First-principles data

[r²SCAN with HSE06 band edges] KLi4NbO5 [P-1], Ti on Nb's site, in the growth that favours it most: defect formation enthalpy with the Fermi energy at midgap = 0.00 eV
[r²SCAN with HSE06 band edges] AgMnO4 [No. 14], tungsten atom occupying a manganese lattice site, host decomposition products as atomic reservoirs: defect formation enthalpy with the Fermi energy at midgap = 0.45 eV
[r²SCAN with HSE06 band edges] Ba4Sn3O10 [I4/mmm], La on Ba's site, site 4e at 0 0 0.3, in the growth that favours it most (remark: further charges may be stable): defect formation enthalpy with the Fermi energy at midgap = -1.04 eV
[r²SCAN with HSE06 band edges] HfO2 [Pca21], As on Hf's site, in the growth that favours it most: defect formation enthalpy with the Fermi energy at midgap = 0.95 eV
[r²SCAN with HSE06 band edges] cristobalite-type GeO2 [No. 92], aluminum atom occupying a germanium lattice site, in the growth limit that most favours this defect (remark: further charges may be stable): defect formation enthalpy with the Fermi energy at midgap = 1.83 eV
[r²SCAN with HSE06 band edges] Ba(AsF6)F [P-1], O on F's site, site 2i at 0.13 0.18 0.58, in the growth that favours it most: defect formation enthalpy with the Fermi energy at midgap = 1.50 eV
[r²SCAN with HSE06 band edges] Ca2Ge7O16 [No. 117], aluminum atom occupying a germanium lattice site, Wyckoff site 4g, x = 0.37, y = 0.87, z = 0, growth conditions minimizing the defect's E_form: defect formation enthalpy with the Fermi energy at midgap = 0.95 eV
[r²SCAN with HSE06 band edges] Ba2WO3F4 [Cc], interstitial W, in the growth that favours it most (remark: further charges may be stable): defect formation enthalpy with the Fermi energy at midgap = -0.43 eV
[r²SCAN with HSE06 band edges] Bi2Pt2O7 pyrochlore, lead atom occupying a bismuth lattice site, host decomposition products as atomic reservoirs: defect formation enthalpy with the Fermi energy at midgap = 0.34 eV
[r²SCAN with HSE06 band edges] CaMg3GeN4 [No. 8], calcium antisite on the magnesium site, 2a site (0.79, 0, 0.15), in equilibrium with the host's decomposition products: defect formation enthalpy with the Fermi energy at midgap = 0.67 eV
[r²SCAN+rVV10 with HSE06 band edges] La3CuGeSe7 [P63], Gd on La's site, in the growth that favours it most: defect formation enthalpy with the Fermi energy at midgap = 0.08 eV
[r²SCAN with HSE06 band edges] SnGe3O8 [No. 71], interstitial germanium, in the growth limit that most favours this defect (remark: further charges may be stable): defect formation enthalpy with the Fermi energy at midgap = -0.06 eV
[r²SCAN with HSE06 band edges] ζ-Nb2O5, tungsten atom occupying a niobium lattice site, in the growth limit that most favours this defect (remark: further charges may be stable): defect formation enthalpy with the Fermi energy at midgap = -1.03 eV
[r²SCAN with HSE06 band edges] Ruddlesden-Popper Ba2SnO4 [No. 139], gadolinium atom occupying a barium lattice site, in the growth limit that most favours this defect: defect formation enthalpy with the Fermi energy at midgap = 0.60 eV
[r²SCAN with HSE06 band edges] SrAl2O4 [No. 173], silicon atom occupying an aluminum lattice site, Wyckoff position 6c at (0.02, 0.34, 0.7), growth conditions giving the defect its lowest formation energy: defect formation enthalpy with the Fermi energy at midgap = -0.91 eV
[r²SCAN with HSE06 band edges] zircon-type ScPO4 [No. 141], hafnium atom occupying a scandium lattice site, in the growth limit that most favours this defect (remark: further charges may be stable): defect formation enthalpy with the Fermi energy at midgap = -0.54 eV
[r²SCAN+rVV10 with HSE06 band edges] 2H-MoS2 [P63/mmc], Ge on Mo's site, in the growth that favours it most: defect formation enthalpy with the Fermi energy at midgap = 3.24 eV
[r²SCAN with HSE06 band edges] fergusonite LaNbO4 [C2/c], Nb on La's site, in the growth that favours it most: defect formation enthalpy with the Fermi energy at midgap = 0.12 eV
[r²SCAN with HSE06 band edges] Ca2TiSnSi2O10 [No. 2], praseodymium atom occupying a calcium lattice site, in the growth limit that most favours this defect (remark: further charges may be stable): defect formation enthalpy with the Fermi energy at midgap = -0.63 eV
[r²SCAN with HSE06 band edges] CsBiF6 [No. 148], zirconium atom occupying a bismuth lattice site, in the growth limit that most favours this defect: defect formation enthalpy with the Fermi energy at midgap = 2.18 eV
[r²SCAN with HSE06 band edges] YF3 [No. 176], oxygen atom occupying a fluorine lattice site, in the growth limit that most favours this defect: defect formation enthalpy with the Fermi energy at midgap = 0.93 eV
[r²SCAN with HSE06 band edges] La2NBr2F [No. 72], bromine antisite on the nitrogen site, in the growth limit that most favours this defect (remark: further charges may be stable): defect formation enthalpy with the Fermi energy at midgap = 0.11 eV
[r²SCAN with HSE06 band edges] ZnInGaO4 [R3m], As on Zn's site, in the growth that favours it most: defect formation enthalpy with the Fermi energy at midgap = -1.38 eV
[r²SCAN with HSE06 band edges] pre-perovskite PbTiO3 [No. 87], titanium antisite on the lead site, in the growth limit that most favours this defect (remark: further charges may be stable): defect formation enthalpy with the Fermi energy at midgap = 0.41 eV
[r²SCAN with HSE06 band edges] Ba2Nb2O7 [Cmc21], F on O's site, site 4a at 0 0.3 0.21, in the growth that favours it most (remark: further charges may be stable): defect formation enthalpy with the Fermi energy at midgap = -0.92 eV
[r²SCAN with HSE06 band edges] Na3Cd2AsO6 [C2/m], Na on Cd's site, in the growth that favours it most (remark: further charges may be stable): defect formation enthalpy with the Fermi energy at midgap = 0.19 eV
[r²SCAN with HSE06 band edges] YScO2Se [No. 11], manganese atom occupying a scandium lattice site, in the growth limit that most favours this defect: defect formation enthalpy with the Fermi energy at midgap = 0.99 eV
[r²SCAN+rVV10 with HSE06 band edges] NaSmSe2 [R-3m], interstitial Sm, in the growth that favours it most (remark: further charges may be stable): defect formation enthalpy with the Fermi energy at midgap = -0.29 eV
[r²SCAN with HSE06 band edges] Rb2Li14Pb3O14 [Immm], Sb on Pb's site, site 2c at 0.5 0.5 0, in the growth that favours it most (remark: further charges may be stable): defect formation enthalpy with the Fermi energy at midgap = 0.19 eV
[r²SCAN with HSE06 band edges] Pb2ZrTiO6 [No. 160], cobalt atom occupying a titanium lattice site, in the growth limit that most favours this defect (remark: further charges may be stable): defect formation enthalpy with the Fermi energy at midgap = 0.46 eV
[r²SCAN with HSE06 band edges] Cu2InGaO4 [P-3m1], Ga on In's site, in the growth that favours it most (remark: Its formation energy is below zero at every Fermi level, so either the crystal takes up this defect in bulk, or a competing phase that would limit it isn't listed): defect formation enthalpy with the Fermi energy at midgap = -0.48 eV
[r²SCAN with HSE06 band edges] TiNb3O6 [No. 148], chlorine atom occupying an oxygen lattice site, 18f site at (0.08, 0.24, 0.17), most favorable growth conditions for the defect: defect formation enthalpy with the Fermi energy at midgap = 1.29 eV